Simulation summary

PBEsol on HSE06 geometries predicts that Cr on Ti's site in tetragonal SrTiO3 in I4/mcm (charge +1, spin 1/2, about C1 symmetry, nucleus: Cr with 6 O at 1.75 to 2.11 Å, part of the defect and with the most spin) (remark: not checked against measurements; some of the distortion may be the host's own) has a chromium-53 nuclear quadrupole coupling constant (NQCC) of -4.81 MHz.